Simulation summary

Al1 Fe1 Ge1 [P4/nmm, no. 129]
functional: r2SCAN+SOC
computed band gap: 0.0 eV

Ru6Cd5P [Immm]
functional: HISS
net magnetic moment: 0.6 μB per atom

Cr1 Mo1 V2 [P4/mmm, no. 123], in the unit cell of V2CrMn
functional: r2SCAN meta-GGA
mean distance to the nearest neighbour: 2.489 Å
mean distance from the Mo site to its 8 nearest neighbours: 2.489 Å

eriochalcite (H4CuO2Cl2), at 7.5 GPa
functional: TASK
hole mass (harmonic mean over directions): 2.720 m_e
largest spin moment on one atom: 0.662 μB

O6 Ta2 V1 [P42/mnm, no. 136], +1% isotropic strain within the (001) plane
functional: DFT-LDA
remark: not the ground state
net magnetic moment: 0.3 μB per atom

Ge3 Si5 Sn8 [Pm, no. 6]
functional: DFT (PBEsol)
formation energy: 0.1 eV per atom

MoPd8 [I4/mmm]
functional: HSE06 hybrid DFT
computed band gap: 0.0 eV

Ga3 In2 P4 Sb1 [Cm, no. 8]
functional: r2SCAN meta-GGA
mean distance from the Ga site to its 4 nearest neighbours: 2.431 Å